First-principles data

Task: estimate the r²SCAN result for an O vacancy with 2 H atoms added near the interface between Si4O5N2 and Si(001) (at a depth of 1.5 Å in amorphous Si4O5N2 from interface 1) (remark: one site in one model; not checked against measurements).
Answer: binding energy (positive if bound) relative to 2 separate atoms of interstitial H 4.3 Å into the amorphous Si4O5N2 (Fermi level at the VBM of Si) 2.09 eV, binding energy (positive if bound) relative to 2 separate atoms of interstitial H 4.3 Å into the amorphous Si4O5N2 (Fermi level at mid-gap of Si) 2.67 eV and binding energy (positive if bound) relative to 2 separate atoms of interstitial H 4.3 Å into the amorphous Si4O5N2 (Fermi level at the CBM of Si) 1.91 eV